## CaBa [Pmma, #51]
r²SCAN results
local magnetic moment on Ca: -0.04 Bohr magnetons

## IrTl2CsBr8 [P2/m, #10]
r²SCAN+rVV10 results
local magnetic moment on Ir: 0.40 Bohr magnetons

## FeTi5Sb2 [I4/mcm, #140]
r²SCAN results
local magnetic moment on Fe: 2.29 Bohr magnetons

## CoCu6F12 [P-1, #2]
r²SCAN+U results
local magnetic moment on Co: -2.61 Bohr magnetons

## PtCoFe [P63/mmc, #194]
r²SCAN results
local magnetic moment on Fe: 3.10 Bohr magnetons
local magnetic moment on Co: 1.93 Bohr magnetons
local magnetic moment on Pt: 0.38 Bohr magnetons

## Pd9FeSb2 [P4/mmm, #123]
r²SCAN results
local magnetic moment on Fe: 3.63 Bohr magnetons

## Au2PdMn [P4/mmm, #123]
r²SCAN results
local magnetic moment on Mn: 4.22 Bohr magnetons
local magnetic moment on Pd: 0.04 Bohr magnetons
local magnetic moment on Au: 0.07 Bohr magnetons

## VIn2MgF6 [Fm-3m, #225]
r²SCAN+U results
local magnetic moment on V: 2.30 Bohr magnetons

## V4CuTe8 [F-43m, #216]
r²SCAN+rVV10 results
local magnetic moment on Cu: 0.03 Bohr magnetons
local magnetic moment on V: 1.76 Bohr magnetons

## BaSr3Ag [Pm-3m]
r²SCAN results
local magnetic moment on Ba: 0.10 Bohr magnetons
local magnetic moment on Ag: -0.04 Bohr magnetons

## Sc3CeRb4Te8 [R-3m, #166]
r²SCAN+rVV10 results
local magnetic moment on Ce: 1.04 Bohr magnetons

## MoV3Se8 [Pm, #6]
r²SCAN+rVV10 results
local magnetic moment on Mo: 0.03 Bohr magnetons